Computed values

When a free-standing (100) slab of polar orthorhombic (Pca21) HfO2 with 6 cation layers (polar axis c, 1×2 cell, bare, doped with 1 Al for Hf and 1 interstitial H per 51 Å² cell, dopants in the middle layers) is calculated with one-shot HSE06 on r2SCAN+rVV10 orbitals and geometries (remark: not checked against measurements; the doped film is only metastable), the energy of solution of aluminum from corundum and H2O, forming monoclinic HfO2 is 0.563 eV per Al.